Computed values

## C$_{14}$H$_{8}$CuAs$_{6}$O$_{2}$ in P$\bar{1}$, no. 2, at p = 3 GPa
rVV10 results
density of states within about 0.4 eV of the Fermi energy: 0.100 states/eV per atom

## cobalt nickel aluminum germanide (Co$_{3}$Ni$_{3}$Al$_{5}$Ge) in Cmm2, no. 35, cell parameters taken from Co$_{3}$Ru$_{3}$Al$_{5}$Ge
r2SCAN meta-GGA results
density of states within about 0.4 eV of the Fermi energy: 0.341 states/eV per atom
spin polarization near the Fermi level: 4.67 %
largest atomic spin magnetic moment: 0.955 μB

## Sr$_{2}$NiO$_{2}$Cl$_{2}$ in I4/mmm, no. 139, ferromagnetically ordered
DFT-LDA results
density of states within about 0.4 eV of the Fermi energy: 0.486 states/eV per atom
spin polarization near the Fermi level: -46.52 %
largest atomic spin magnetic moment: 0.507 μB

## calcium chromium oxide (CaCr$_{7}$O$_{12}$) in Im$\bar{3}$, no. 204
r2SCAN meta-GGA results
density of states within about 0.4 eV of the Fermi energy: 0.390 states/eV per atom
spin polarization near the Fermi level: 100 %
largest atomic spin magnetic moment: 3.005 μB

## Bi$_{2}$SbS$_{4}$ in Imma, no. 74
DFT (PBEsol) results
density of states within about 0.4 eV of the Fermi energy: 0.330 states/eV per atom

## Mn$_{2}$Ru$_{5}$RhGa$_{4}$ intermetallic in Cm, no. 8, +3% biaxial strain in (010), no Poisson relaxation
DFT (PBEsol) results
remark: not the ground state
density of states within about 0.4 eV of the Fermi energy: 0.669 states/eV per atom
spin polarization near the Fermi level: 26.32 %
largest atomic spin magnetic moment: 2.935 μB
elastic strain energy: 35.62 meV/atom
⟨σ$_{∥}$⟩ (tension positive): 13.36 GPa

## FeNi$_{9}$Cu$_{2}$ intermetallic in P4/mmm, no. 123, uniaxially strained by -1.2% along [001]
mTASK results
density of states within about 0.4 eV of the Fermi energy: 0.854 states/eV per atom
spin polarization near the Fermi level: -68.22 %
largest atomic spin magnetic moment: 3.296 μB

## NbSb$_{6}$O$_{12}$ in R$\bar{3}$, no. 148
vdW-DF2 results
density of states within about 0.4 eV of the Fermi energy: 0.350 states/eV per atom

## Al6N3P2As in Pmm2, at 4 GPa
r2SCAN meta-GGA results
density of states within about 0.4 eV of the Fermi energy: 0.106 states/eV per atom

## barium nickel silver oxide (Ba$_{4}$NiAgO$_{8}$) in Cmmm, no. 65
r2SCAN meta-GGA results
density of states within about 0.4 eV of the Fermi energy: 0.615 states/eV per atom
spin polarization near the Fermi level: -27.45 %
largest atomic spin magnetic moment: 0.265 μB

## Ag$_{2}$FeSiS$_{4}$ in Pc, no. 7, parallel spins
DFT (PBEsol) results
density of states within about 0.4 eV of the Fermi energy: 0.333 states/eV per atom
spin polarization near the Fermi level: -90.14 %
largest atomic spin magnetic moment: 3.129 μB

## ScCo2C in P6222
SCAN results
density of states within about 0.4 eV of the Fermi energy: 0.804 states/eV per atom

## ZrAuSn intermetallic in Pnma, no. 62
revTPSS results
density of states within about 0.4 eV of the Fermi energy: 0.462 states/eV per atom

## WSe2 in Pa-3, at 8 GPa
r²SCAN+rVV10 results
density of states within about 0.4 eV of the Fermi energy: 1.050 states/eV per atom
ΔH relative to P$\bar{6}$m2: 561.5 meV/atom

## CuCo$_{2}$Al$_{3}$ intermetallic in I4/mmm, no. 139, sheared by +4.5% between the [100] and [001] axes
HISS results
density of states within about 0.4 eV of the Fermi energy: 0.267 states/eV per atom
elastic strain energy: 10.51 meV/atom
shear stress component: 6.514 GPa

## TiMo$_{3}$S$_{2}$Se$_{4}$Te$_{2}$ in P3m1, no. 156
rev-vdW-DF2 results
density of states within about 0.4 eV of the Fermi energy: 0.326 states/eV per atom
spin polarization near the Fermi level: 3.03 %
largest atomic spin magnetic moment: 0.181 μB

## lanthanum yttrium silicide (LaY$_{3}$Si$_{4}$) in Pm, no. 6, Amm2 configuration, 39% heteroatomic pairs
r²SCAN+D3(BJ) results
density of states within about 0.4 eV of the Fermi energy: 0.548 states/eV per atom

## In$_{2}$Al$_{6}$As$_{7}$Bi in P3m1, no. 156
r2SCAN meta-GGA results
density of states within about 0.4 eV of the Fermi energy: 0.136 states/eV per atom

## MnFe$_{4}$Pt$_{3}$ intermetallic in Pm, no. 6
r2SCAN meta-GGA results
density of states within about 0.4 eV of the Fermi energy: 0.671 states/eV per atom
largest atomic spin magnetic moment: 3.844 μB

## BaV3O8 in C2/m
BEEF-vdW results
remark: doubtful: the average over energy may be far from the value at the Fermi level itself, and can even change the other way
density of states within about 0.4 eV of the Fermi energy: 0.282 states/eV per atom

## Sr$_{9}$Cd$_{4}$Bi$_{9}$ intermetallic in Pbam, no. 55, under biaxial strain of +1% in the (010) plane
optB88-vdW results
density of states within about 0.4 eV of the Fermi energy: 0.305 states/eV per atom
elastic strain energy: 1.269 meV/atom
⟨σ$_{∥}$⟩ (tension positive): 0.540 GPa

## cerium copper hafnium nitride (CeCuHf$_{2}$N$_{4}$) in Cmcm, no. 63
GAM results
density of states within about 0.4 eV of the Fermi energy: 0.750 states/eV per atom
spin polarization near the Fermi level: 82.77 %
largest atomic spin magnetic moment: 0.716 μB

## Rh3Ni3Ru2Al8 in P4/mmm, +1% biaxial strain in the (001) plane, other dimensions held
HISS results
density of states within about 0.4 eV of the Fermi energy: 0.217 states/eV per atom
elastic strain energy: 3.828 meV/atom
⟨σ$_{∥}$⟩ (tension positive): 4.751 GPa

## Nb2MoWPt2Al10 in Fmm2, at 5 GPa
DFT (PBEsol) results
density of states within about 0.4 eV of the Fermi energy: 0.434 states/eV per atom